Pd2Si (P-62m) was studied in DFT-r2SCAN (remark: not checked against measurements; the crystal distorts easily, so it may depend on the cell; may depend on the cell's size), where its silicon vacancy-interstitial pair formation energy, defects far apart equals 2.09 eV.